First-principles data

YScAl4N6 [Cm] (under biaxial strain of -1.5% in the (001) plane) was studied in DFT-r2SCAN, where its distance from scandium to the furthest atom in its first coordination sphere equals 2.303 Å and its out-of-plane strain normal to (001) equals 3.261 %.

Within DFT-r2SCAN, Sc3GaAl2N6 [Amm2] (-1.2% biaxial strain in the (100) plane) is found to have a distance from scandium to the furthest atom in its first coordination sphere of 2.238 Å and an out-of-plane strain normal to (100) of 0.929 %.

ScCoSi [Pnma] (-1.5% strain applied along the [100] axis) was studied in DFT-PBEsol, where its distance from scandium to the furthest atom in its first coordination sphere equals 3.301 Å and its average strain perpendicular to the loading direction equals 0.457 %.

Within DFT-PBE, Sc3InN4 [Pmmm] is found to have a distance from scandium to the furthest atom in its first coordination sphere of 2.291 Å.

La3Sc2N5 [C2/m] (at p = 3 GPa) was studied in DFT-PBEsol, where its distance from scandium to the furthest atom in its first coordination sphere equals 2.597 Å and its ΔV/V_0 equals -2.123 %.

YSc2N3 [C2/m] (+0.75% uniaxial strain along [010]) was studied in DFT (LDA), where its distance from scandium to the furthest atom in its first coordination sphere equals 2.292 Å and its average strain perpendicular to the loading direction equals -0.151 %.

KScSn2O6 [Amm2] (at p = 16 GPa) was studied in DFT-r2SCAN, where its distance from scandium to the furthest atom in its first coordination sphere equals 2.219 Å and its ΔV/V_0 equals -8.764 %.

Within DFT-PBE, ScGaN2 [C2/m] (under biaxial strain of +3% in the (001) plane) is found to have a distance from scandium to the furthest atom in its first coordination sphere of 2.285 Å and an out-of-plane strain normal to (001) of -2.404 %.

Within DFT-PBE, ScTaO4 [P2_1/c] (under biaxial strain of -3.6% in the (001) plane) is found to have a distance from scandium to the furthest atom in its first coordination sphere of 2.265 Å and an out-of-plane strain normal to (001) of 3.843 %.

Sc4InAlN6 [C2/m] (+2% strain applied along the [001] axis) was studied in DFT-PBE, where its distance from scandium to the furthest atom in its first coordination sphere equals 2.359 Å and its average strain perpendicular to the loading direction equals -0.405 %.

Within DFT-PBE, ScNbH2 [Pmmm] (under biaxial strain of +1.2% in the (100) plane) is found to have a distance from scandium to the furthest atom in its first coordination sphere of 2.029 Å and an out-of-plane strain normal to (100) of -0.633 %.

ScInO2Se [P2/m] (at p = 10 GPa) was studied in DFT-PBEsol, where its distance from scandium to the furthest atom in its first coordination sphere equals 1.964 Å and its ΔV/V_0 equals -9.385 %.